Calculated properties

| crystal | symmetry | system | theory | remark | result |
|---|---|---|---|---|---|
| CaAuGa6 | P4/mmm | +3% biaxial strain in the (001) plane, other dimensions held | r²SCAN | - | strain energy 12.60 meV atom⁻¹; avg. in-plane stress (+ = tension) 3.512 GPa |
| TiHg | P4/nmm | - | PBEsol+DMFT | - | largest lasting magnetic moment of any d shell in the paramagnetic regime 0.408 Bohr magnetons; maximum short-time (τ = 0) d-shell moment 1.748 Bohr magnetons; QP mass enhancement 1.392 |
| MgLuNi4 | F-43m | - | PET-OMat-S (machine-learned potential) | without LO-TO splitting | highest-frequency Γ mode without LO–TO splitting 318 cm⁻¹ |
| CoTeO | P4/nmm | - | HSE | - | computed bandgap energy 0.00 eV |